Computed values

The band of the Si-Cl stretch of Cl bonded to Si (mixed with the skeletal bend at Si bonded to two C, Cl and O; one mode per cell) at the reacting site after the step O-H* + SiMe3Cl → O-SiMe2Cl* + CH4 on amorphous SiO2 surface model (OH coverage = 4.1 nm⁻²) (computational cell 1.5 nm² in area) was studied in r2SCAN+rVV10 (remark: such values missed their lab check in r2SCAN+rVV10; one small patch, and a learned potential made the glass; the product may have lower forms; less sure, as it couples to atoms that were held), where its band position (harmonic approximation) equals 466 1/cm and its harmonic wavenumber after deuteration (H → D) equals 452 1/cm.

Within HSE06 on r2SCAN geometries, an O atom (bonded to 2 Ga and 2 Zn; 3.40 Å from the defect) at interstitial H (charge -1; as a hydroxyl; nearest metals Zn at 2.4 Å, Ga at 2.6 Å, In at 2.6 Å, In at 2.9 Å and Zn at 3.2 Å) in amorphous InGaZnO4 (remark: such values missed their lab check; a learned potential made the glass; it may ionize in a larger cell; metals trap two of the electrons, and in HSE06 such forms are almost never as stable as charge +1; includes a lasting rearrangement of the glass) is found to have a ¹⁷O quadrupole coupling constant (C_Q) of 2.13 MHz.

Within transition-state theory on rev-vdW-DF2//r2SCAN+rVV10, the reaction OH* + HCOOH → O2CH* + H2O on amorphous HfO2 film surface with an areal OH density of 6.7/nm² (1.19 nm² supercell, gas pressure 10 Pa) (remark: not checked against measurements; an upper limit; one patch of a glass that a learned potential made) is found to have an Arrhenius activation energy for desorption of the gaseous product at 250 °C of 0.92 eV and a base-10 logarithm of the product desorption rate constant in s⁻¹ at 250 °C of 8.1.

Within r2SCAN+rVV10, HfO2 (polar orthorhombic, Pca2_1) co-doped with Y on 12.5% and Ce on 6.25% of cation sites, with charge-compensating vacancies on 3.12% of the O sublattice (fully relaxed, single Hf26Y4Ce2O62 SQS) (remark: the polar phase is strongly distorted) is found to have a tr(ε^S)/3 (static, relative) of 25.6, a clamped static relative permittivity along a (long axis) of 20.9, a clamped static relative permittivity along b of 26.2 and a static relative permittivity ε_r along the polar c-axis at constant strain of 29.6.